First-principles data

1. Si dangling bond (three O back bonds) near the interface of SiO₂ with the polar faces of 4H-SiC, 4.6 Å into the amorphous SiO2 from interface 1, the Si face, (0001), of 4H-SiC against SiO2, total charge 0, reaction: Si-H + H2S → Si-SH + H2: r²SCAN + transition-state theory with a kT/h prefactor (remark: one path at one site in one model; an end point may not be fully relaxed; not checked against measurements) log10 of the zero-point-corrected forward rate per second (at 125 °C) -10.9, log10 of the zero-point-corrected forward rate per second (at 400 °C) -0.9
2. SiCl₄* on Mo₃Si(110) (Si-terminated) with 7.4 Cl per nm² pre-adsorbed, 1.35 nm² cell: rev-vdW-DF2 net Bader charge on the adsorbate 0.01 e, work function change on adsorption -0.06 eV, highest harmonic wavenumber of the adsorbate 595 cm-1
3. zinc-blende CdS (F-43m), Ir on Cd's site: hybrid DFT (HSE06) (remark: a charge may not be stable) highest stable charge 3 e
4. the reaction CH3OH* → CH3* + OH* on Mo(110) precovered with 2.3 (Cp) per nm², 1.75 nm² cell: harmonic transition-state theory on optB88-vdW//rev-vdW-DF2 (remark: the same calculation in rev-vdW-DF2 missed its lab check on clean surfaces' barriers; any barrier to entering the layer is left out) log10 of the reaction probability per collision from the gas (300 °C, if the layer doesn't block it) -3.2
5. (101̄4)-oriented NiCl₂ surface, ligand transfer Cl* + HBr → Br* + HCl, which hands Br to a top Ni atom (originally bonded to 5 Cl), 1.44 nm² cell: RPBE//r²SCAN+rVV10 (remark: r2SCAN+rVV10 missed its lab check on barriers; includes a rearrangement after desorption; the saddle may be that of another motion) overall barrier (largest rise from any state to a later one, desorption included) 1.27 eV
6. VN (vanadium(III) nitride) (P6̄m2, hexagonal), Au in solid solution, rich limits set by the pure elements or spontaneous vacancies, ignoring other compounds: optB86b-vdW on r²SCAN geometries (remark: not checked against measurements) equilibrium activation energy of diffusion as an interstitial, from its most stable site (V-rich) 9.29 eV, equilibrium activation energy of diffusion as an interstitial, from its most stable site (N-rich) 12.02 eV
7. diamond cubic Si (Fd-3m), In on Si's site next to S on Si's site, charge 0, spin 1/2, about C3v symmetry, nucleus: Si with 4 Si at 2.35 to 2.36 Å, 3.86 Å from the atom with the most spin, mean of 3 alike: hybrid DFT (HSE06) (remark: probably depends on the cell's size; the isotropic part lacks core polarization) isotropic ²⁹Si hyperfine coupling a -13.4 MHz, axial ²⁹Si hyperfine coupling b (A∥ = a + 2b) -0.65 MHz
8. (100) surface of Si₀.₅Ge₀.₅, reconstructed p(2×2) with buckled dimers and initially bare, after adsorbing 1.6 Cl per square nanometre, 1.23 nm² cell: r²SCAN+rVV10 (remark: from a provisional projection; one random arrangement of the alloy) mean ICOHP of the intact back bonds to Ge, Si before the modification (surface Si bonded to 1 Cl of the added atoms) -5.56 eV, mean ICOHP of the intact back bonds to Ge, Si after the modification (surface Si bonded to 1 Cl of the added atoms) -5.13 eV
9. a free-standing (110) film of 6 cation layers cut from tetragonal (P42/nmc) ZrO2, indexed on a 3.6 × 3.6 × 5.2 Å cell, with 1 HCl taken up on each face per 26 Å² cell: one-shot HSE06 on r²SCAN+rVV10 orbitals and geometries (remark: not checked against measurements; the bare film is only metastable; it may have no barrier to the lower form; only metastable) energy change from the bare film (per HCl taken up, negative if favorable) -1.608 eV
10. β-Si3N4(0001) with 6.0 NH2 and 6.0 NH per nm², band of the symmetric N-H stretch of weakly hydrogen-bonded NH2 bonded to Si (one mode per cell) at the reacting site after the step N-H* + Ru(EtCp)(dmpd) → N-Ru(EtCp)* + Hdmpd (dmpd = 2,4-dimethylpentadienyl), 1.5 nm² cell: r²SCAN+rVV10 (remark: not checked against measurements; the product may have lower forms) infrared intensity (per cell, field normal to the surface) 20 km/mol
11. Sb_Mo in a-Mo₂C, mean over sites: PBEsol on r²SCAN geometries (remark: not checked against measurements; a learned potential made the glass; some hops differ from the host atom's; sites were chosen for an easy hop of the host's atom) binding energy to a neighbouring Mo vacancy (positive if they attract) 0.64 eV
12. AlN(10-10), with one OH on each top Al and one H on each top N, surface O atom (bonded to Al, and to W of the adsorbate; level with the adsorbate-free surface's top heavy atom) beside the adsorbed product of the step O-H* + WF6 → O-WF5* + HF, coverage 1.08 per nm²: r²SCAN+rVV10 (remark: the surface is metastable, as it has a lower form; the product may have lower forms) bond length O-Al 1.78 Å, bond length O-W (to the adsorbate) 1.81 Å
13. reaction SiC(CH3)(CHC(CH3)(O))(O)* → acac* + Si* on Rh(100), acac: acetylacetonate: RPBE//rev-vdW-DF2 (remark: the top lies below the separated reactants or products) activation barrier from the adsorbed reactant -0.02 eV
14. ordered Hf₀.₅Zr₀.₅O₂ (Pc, monoclinic), complex of Sc replacing Hf and Mg replacing Hf (ScHf–MgHf), an ordered alloy, in its lowest form at each charge: hybrid DFT (HSE06) (remark: the pair may not be bound; not checked against measurements) change in formation energy at a hydrostatic volume change of -1.5% (charge -3, Fermi level at the valence band top) 89 meV, change in formation energy at a hydrostatic volume change of +1.5% (charge -3, Fermi level at the valence band top) -91 meV, change in formation energy at -2% biaxial strain in the (001) plane (charge -3, Fermi level at the valence band top) 19 meV, change in formation energy at +2% biaxial strain in the (001) plane (charge -3, Fermi level at the valence band top) -111 meV, change in formation energy at -1% strain under uniaxial stress along [100] (charge -3, Fermi level at the valence band top) -52 meV, change in formation energy at +1% strain under uniaxial stress along [100] (charge -3, Fermi level at the valence band top) 37 meV
15. (101)-oriented alpha-cristobalite SiO₂ with a silanol number of 4.9 OH/nm2 (all single silanols), reaction O-H* + B(OMe)3 → O-B(OMe)2* + MeOH (first ligand exchange), 1.63 nm² cell: RPBE//r²SCAN+rVV10 (remark: not checked against measurements) adsorption energy before reaction (negative if bound) 0.10 eV, reaction energy (from the separated reactants to the separated products) 0.06 eV, reaction energy (from the separated reactants to the adsorbed products, before desorption) 0.41 eV, desorption energy of the gaseous product -0.35 eV
16. wurtzite-phase ZnO(0001) film with top and bottom IrAl(110) electrodes shorted together, 8 cation planes thick, CsCl-type IrAl strained to fit the film, abrupt single-domain model, planes counted from the interface that the polarization points away from: r²SCAN+rVV10 (remark: not checked against measurements; the electrode is strained by up to 6.5%; an electrode reconstructed) mean cation Bader charge in cation plane 1 1.24 e, mean cation Bader charge in cation plane 2 1.26 e, mean cation Bader charge in cation plane 3 1.27 e, mean cation Bader charge in cation plane 4 1.27 e, mean cation Bader charge in cation plane 5 1.27 e, mean cation Bader charge in cation plane 6 1.27 e
17. tetragonal rutile tin(IV) oxide, diffusion of interstitial Co, path: the lowest for long-range travel along one line, charge +3: DFT (PBEsol) (remark: a change of spin could lower the barrier; the supercell may bias an open shell's anisotropy; not checked against measurements) lowest principal value of the saddle's elastic dipole less the ground state's orientation average (positive if it expands the crystal) 4.6 eV, middle principal value of the saddle's elastic dipole less the ground state's orientation average (positive if it expands the crystal) 4.8 eV, highest principal value of the saddle's elastic dipole less the ground state's orientation average (positive if it expands the crystal) 4.8 eV
18. clean Pt(111) surface, band of the Mo-Cl stretch of Cl bonded to Mo (one mode per cell) at the reacting site after the step MoO2Cl2 → MoO2Cl* + Cl*, 1.1 nm² cell: r²SCAN+rVV10 (remark: the product may have lower forms) mean length of the stretching bonds 2.257 Å, Cartesian force constant between the bond's two atoms (along the bond) 14.4 eV/Å²
19. the reaction SiHF3* → SiHF2* + F* on Co/Si-terminated CoSi2(110): harmonic transition-state theory on r²SCAN+rVV10//rev-vdW-DF2 (remark: the same calculation in rev-vdW-DF2 missed its lab check on barriers; it probably has a faster way to split) log10 of the forward rate constant in s⁻¹ (200 °C) 2.2, log10 of the forward rate constant in s⁻¹ (300 °C) 3.8, log10 of the forward rate constant in s⁻¹ (400 °C) 4.9, log10 of the backward rate constant in s⁻¹ (300 °C, per site at unit coverages) -0.3, log10 of the reaction probability per collision from the gas (300 °C) -9.1
20. hydroxyl-terminated MgO(111) with 13.1 bridging OH groups per square nanometer, intact adsorbed ZnEt2, coverage 1.09 per nm²: r²SCAN on r²SCAN+rVV10 geometries shift of the vacuum level by the adsorbate (relative to the adsorbate-free surface) 1.54 eV
21. gaseous NsBu2, name: di-sec-butylaminyl radical: G0W0@ωB97X-D3(BJ)//ωB97X-D3(BJ) (remark: not checked against measurements) binding energy of occupied level 1 (counted from the highest, with levels of like energy grouped) 9.1 eV, binding energy of occupied level 2 (counted from the highest, with levels of like energy grouped) 9.4 eV, binding energy of occupied level 3 (counted from the highest, with levels of like energy grouped) 10.0 eV, binding energy of occupied level 4 (counted from the highest, with levels of like energy grouped) 11.3 eV, binding energy of occupied level 5 (counted from the highest, with levels of like energy grouped) 11.9 eV, binding energy of occupied level 6 (counted from the highest, with levels of like energy grouped) 12.1 eV
22. gaseous SbH2(NiPr2), name: (diisopropylamido)dihydridoantimony: ωB97M-V without VV10//ωB97X-D3(BJ) (remark: not checked against measurements) mean static electronic polarizability 18.7 Å³
23. amorphous 1:4:1 indium-gallium-zinc oxide, O atom (bonded to 2 Ga and 1 Zn; to 2 Ga and 2 Zn without the defect; 2.71 Å from the defect) at interstitial H (charge -1; as a hydroxyl; nearest metals Ga at 2.5 Å, Ga at 2.5 Å, Ga at 2.7 Å, Ga at 2.9 Å and Zn at 2.9 Å): LAK on r²SCAN geometries (remark: such values missed their lab check; a learned potential made the glass; metals trap two of the electrons, and in HSE06 such forms are almost never as stable as charge +1; includes a lasting rearrangement of the glass) quadrupole coupling C_Q of ¹⁷O 5.38 MHz
24. CrO₂(N(CH₃)₂)Cl + SiH₃Cl channel of the bimolecular gas-phase CrO₂Cl₂ + SiH₃N(CH₃)₂ reaction: ωB97X-D3(BJ) Cr-Cl distance (reacting bond in the first reactant) 2.11 Å, Cr-Cl Mayer bond order (reacting bond in the first reactant) 1.05, Hirshfeld charge on the Cr in the first reactant 0.70 e, Si-N distance (reacting bond in the second reactant) 1.72 Å, Si-N Mayer bond order (reacting bond in the second reactant) 1.11, Hirshfeld charge on the Si in the second reactant 0.34 e